Simulation summary

r²SCAN run on Sc4TaP4N (space group Immm) (remark: doubtful: the cell and its end members may not have kept one structure) finished: energy of mixing from Sc4TaN5 and Sc4TaP5 in the Immm structure = 171.2 meV/atom